transition-state theory on r²SCAN+rVV10 (no better than guessing on published processes) predicts that the initial uptake of (cyclopentadienyl)tris(dimethylamido)hafnium with no inhibitor on Si(110) capped with one H on every top Si atom, compared with amorphous SiO2 at 4.1 OH per nm² (under 10 Pa of precursor) (remark: this method missed its lab check on sticking probabilities; first steps on ideal surfaces, not a film's selectivity; one patch of a glass that a learned potential made; the slab has a lower form; this approach missed its lab check on selectivity; uptake on H-terminated Si(110) may be too high) has a log10 of the uptake rate on H-terminated Si(110) over that on SiO2 (150 °C) of -8.5, a log10 of the uptake rate on H-terminated Si(110) over that on SiO2 (250 °C) of -8.2 and a log10 of the uptake rate on H-terminated Si(110) over that on SiO2 (350 °C) of -7.9.